| compound | method | remark | result |
|---|---|---|---|
| amorphous Hf0.5La0.39Zr0.11OxNy (N/(N+O) = 0.13) | r²SCAN+rVV10 | a learned potential made the glass | average Born effective charge of Hf 4.73 e; average Born effective charge of La 4.24 e; average Born effective charge of N -3.16 e; average Born effective charge of O -2.62 e; average Born effective charge of Zr 4.82 e |
| amorphous La0.8Ti0.2O1.6 | r²SCAN+rVV10 | a learned potential made the glass | average Born effective charge of La 4.13 e; average Born effective charge of O -2.59 e; average Born effective charge of Ti 4.18 e |
| amorphous Al0.52P0.27B0.21O1.77 | r²SCAN+rVV10 | a learned potential made the glass | average Born effective charge of Al 2.77 e; average Born effective charge of B 2.16 e; average Born effective charge of O -1.60 e; average Born effective charge of P 3.49 e |
| amorphous Ge8Se65Te27 | r²SCAN+rVV10 | a learned potential made the glass | average Born effective charge of Ge 2.44 e; average Born effective charge of Se -0.70 e; average Born effective charge of Te 0.95 e |
| amorphous Al0.65Ca0.19B0.16OxNy (N/(N+O) = 0.05) | r²SCAN+rVV10 | a learned potential made the glass | average Born effective charge of Al 2.65 e; average Born effective charge of B 2.07 e; average Born effective charge of Ca 2.38 e; average Born effective charge of N -2.07 e; average Born effective charge of O -1.81 e |
| amorphous Ge18Sb6Se76 | r²SCAN+rVV10 | a learned potential made the glass | average Born effective charge of Ge 2.43 e; average Born effective charge of Sb 2.54 e; average Born effective charge of Se -0.77 e |
| amorphous Ta74Si18Ge8 oxide | r²SCAN+rVV10 | a learned potential made the glass | average Born effective charge of Ge 3.88 e; average Born effective charge of O -2.29 e; average Born effective charge of Si 3.92 e; average Born effective charge of Ta 5.96 e |
| amorphous Ge10S20Sb28Se42 | r²SCAN+rVV10 | a learned potential made the glass | average Born effective charge of Ge 2.64 e; average Born effective charge of S -1.94 e; average Born effective charge of Sb 3.01 e; average Born effective charge of Se -1.75 e |
| amorphous Si0.68Ca0.26B0.06OxNy (N/(N+O) = 0.45) | r²SCAN+rVV10 | a learned potential made the glass | average Born effective charge of B 1.76 e; average Born effective charge of Ca 2.41 e; average Born effective charge of N -2.21 e; average Born effective charge of O -1.91 e; average Born effective charge of Si 3.10 e |
| amorphous Si47B29Al16Ge8 oxide | r²SCAN+rVV10 | a learned potential made the glass | average Born effective charge of Al 2.71 e; average Born effective charge of B 2.21 e; average Born effective charge of Ge 3.15 e; average Born effective charge of O -1.59 e; average Born effective charge of Si 3.20 e |
| amorphous Sn60In20W20 oxide | r²SCAN+rVV10 | a learned potential made the glass | average Born effective charge of In 3.54 e; average Born effective charge of O -2.11 e; average Born effective charge of Sn 4.24 e; average Born effective charge of W 5.93 e |
| CaO/Al2O3-doped SiO2 glass (16.9 mol% CaO and 5.8 mol% Al2O3) | r²SCAN+rVV10 | a learned potential made the glass | average Born effective charge of Al 2.64 e; average Born effective charge of Ca 2.33 e; average Born effective charge of O -1.66 e; average Born effective charge of Si 3.15 e |
| amorphous Ti0.63Si0.24La0.13O1.935 | r²SCAN+rVV10 | a learned potential made the glass | average Born effective charge of La 4.43 e; average Born effective charge of O -2.32 e; average Born effective charge of Si 3.78 e; average Born effective charge of Ti 4.77 e |
| amorphous Nb0.39La0.37Ti0.24O2.01 | r²SCAN+rVV10 | a learned potential made the glass | average Born effective charge of La 4.45 e; average Born effective charge of Nb 5.74 e; average Born effective charge of O -2.50 e; average Born effective charge of Ti 4.72 e |
| amorphous Al0.67Si0.27Zr0.06O1.665 | r²SCAN+rVV10 | a learned potential made the glass | average Born effective charge of Al 2.80 e; average Born effective charge of O -1.81 e; average Born effective charge of Si 3.21 e; average Born effective charge of Zr 4.38 e |
| amorphous Sb59Se18Te23 | r²SCAN+rVV10 | a learned potential made the glass | average Born effective charge of Sb 1.79 e; average Born effective charge of Se -2.89 e; average Born effective charge of Te -2.47 e |